Q: What does r2SCAN+rVV10 give for the (11-20) face of InHgAsSe in R3m?
A: The surface energy σ is 0.48 J m⁻².

Task: estimate the r2SCAN result for the (21-30) face of MnLiK2H6 in P-3m1.
Answer: surface energy σ 0.34 J m⁻²

Q: What does r2SCAN give for the (11-20) face of Ti2Zr3Si3 in P6_3/mcm?
A: The surface energy σ is 2.39 J m⁻².

Q: What does r2SCAN give for the (10-14) face of UThC2 in R-3m?
A: The surface energy σ is 1.13 J m⁻².

Q: What does r2SCAN+rVV10 give for the (201) surface of As2TeS2 in C2/m?
A: The surface energy σ is 0.20 J m⁻².

Task: estimate the r2SCAN result for the (101) surface of CuZn2AlS4 in I-42m.
Answer: surface energy σ 0.64 J m⁻²

Q: What does r2SCAN give for the (110) surface of Mg2ZnSeS2 in Cmc21?
A: The surface energy σ is 0.50 J m⁻².

Task: estimate the r2SCAN result for the (11-1) face of Hf7N8 in P-1.
Answer: surface energy σ 1.82 J m⁻²

Task: estimate the r2SCAN result for the (001) face of MnBiCa2O6 in P-1.
Answer: surface energy σ 0.97 J m⁻²

Q: What does r2SCAN give for the (012) face of SrBa3Sb2O9 in P-1?
A: The surface energy σ is 1.03 J m⁻².

Q: What does r2SCAN give for the (100) face of Pt4Zn3CaO12 in Im-3?
A: The surface energy σ is 1.40 J m⁻².

Task: estimate the r2SCAN+rVV10 result for the (331) face of Hg2GdCa in Fm-3m.
Answer: surface energy σ 1.04 J m⁻²

Task: estimate the r2SCAN result for the (012) surface of Sr2Al3Si in Pmm2.
Answer: surface energy σ 0.88 J m⁻²

Q: What does r2SCAN+rVV10 give for the (021) face of Sn2Tl2S5 in C2/c?
A: The surface energy σ is 0.34 J m⁻².

Q: What does r2SCAN give for the (001) surface of Pb2HfTiO6 in I4mm?
A: The surface energy σ is 0.85 J m⁻².

Task: estimate the r2SCAN result for the (001) face of In5Pt11 in P2/m.
Answer: surface energy σ 1.37 J m⁻²

Task: estimate the r2SCAN+rVV10 result for the (100) surface of LaMg2Ni in Cmcm (no spin).
Answer: surface energy σ 1.11 J m⁻²

Task: estimate the r2SCAN result for the (100) face of BaBr2O6 in Fdd2.
Answer: surface energy σ 0.30 J m⁻²

Task: estimate the r2SCAN result for the (11-22) face of Ag2BaO2 in P-3m1.
Answer: surface energy σ 0.26 J m⁻²

Task: estimate the r2SCAN result for the (001) face of WBi2O6 in C2/m.
Answer: surface energy σ 0.59 J m⁻²

Task: estimate the r2SCAN result for the (112) face of BeNaAsO4 in I-4.
Answer: surface energy σ 0.87 J m⁻²

Q: What does r2SCAN give for the (10-2) face of W3CaO9 in P2_1/m?
A: The surface energy σ is 0.88 J m⁻².

Task: estimate the r2SCAN+rVV10 result for the (012) face of C7H2N2S2F3 in P-1.
Answer: surface energy σ 0.15 J m⁻²

Q: What does r2SCAN+rVV10 give for the (201) face of SnSr3S4 in Cmmm?
A: The surface energy σ is 0.46 J m⁻².